Calculated properties

Formula	System	Theory	Remark	Highest occupied level of the slab's upper half (relative to vacuum) [eV]	Lowest unoccupied level of the slab's upper half (relative to vacuum) [eV]
bare SrO-terminated tetragonal SrTiO₃(001) after adsorption of 9.9 HBr per nm²	1.21 nm² slab cell	HSE06//r²SCAN+rVV10	a lower structure may exist; a rebuilt layer, which a real surface needn't reach	-8.14	-5.02